compound & symmetry & functional & result \\
\hline
ordered Rb$_{1.5}$Na$_{0.5}$AuP & Pm & r2SCAN+rVV10 shifted to the HSE06 gap & n(589 nm) at 31° from the a axis 2.58; n at 589 nm along the indicatrix axis 46° from the crystallographic c axis 3.63; n$_{b}$(589 nm) 4.13 \\
LaI$_{2}$Br & Cmcm & r2SCAN+rVV10 shifted to the HSE06 gap & index of refraction along a at a wavelength of 589 nm 2.30; n$_{b}$(589 nm) 2.18; refractive index n$_{c}$ at 589 nm 2.35 \\
WMo$_{2}$Se$_{6}$ & P3m1 & r2SCAN+rVV10 shifted to the HSE06 gap & ordinary refractive index at 589 nm 4.64; refractive index n$_{c}$ at 589 nm 3.26 \\
orthorhombic silicon diarsenide & Pbam & r2SCAN+rVV10 shifted to the HSE06 gap & index of refraction along a at a wavelength of 589 nm 3.91; n$_{b}$(589 nm) 3.71; refractive index n$_{c}$ at 589 nm 3.88 \\
RbEr2Cu3S5 & Cmcm & r2SCAN shifted to the HSE06 gap & index of refraction along a at a wavelength of 589 nm 2.73; n$_{b}$(589 nm) 2.73; refractive index n$_{c}$ at 589 nm 2.86 \\
NiCoO$_{3}$ & P$\bar{1}$ & r2SCAN+U shifted to the HSE06 gap & refractive index at 589 nm for light polarized at 54° to b 3.52; n(589 nm) at 16° from the a axis 3.89; n at 589 nm along the indicatrix axis 5° from the crystallographic c axis 4.53 \\
KPrCr$_{2}$O$_{8}$ & P$\bar{3}$m1 & r2SCAN shifted to the HSE06 gap & ordinary refractive index at 589 nm 1.95; refractive index n$_{c}$ at 589 nm 1.99 \\
WO$_{2}$(TeO$_{3}$) & Cc & r2SCAN shifted to the HSE06 gap & n$_{b}$(589 nm) 2.18; n at 589 nm along the indicatrix axis 10° from the crystallographic c axis 2.31; n(589 nm) nearly ⊥ bc 2.46 \\
RbCeIn$_{2}$I$_{6}$ & R3 & r2SCAN+U shifted to the HSE06 gap & ordinary refractive index at 589 nm 2.02; refractive index n$_{c}$ at 589 nm 1.99 \\
PbAl$_{2}$Cl$_{8}$ & C2/c & r2SCAN+rVV10 shifted to the HSE06 gap & refractive index at 589 nm normal to the ab plane 1.79; index of refraction along a at a wavelength of 589 nm 1.81; n$_{b}$(589 nm) 1.81 \\
Tb$_{3}$O$_{2}$(SeO$_{3}$)$_{2}$Cl & Pnma & r2SCAN shifted to the HSE06 gap & index of refraction along a at a wavelength of 589 nm 1.94; n$_{b}$(589 nm) 1.89; refractive index n$_{c}$ at 589 nm 1.88 \\
Ba$_{2}$HfMoO$_{6}$ & I4/mmm & r2SCAN+U shifted to the HSE06 gap & ordinary refractive index at 589 nm 2.35; refractive index n$_{c}$ at 589 nm 2.29 \\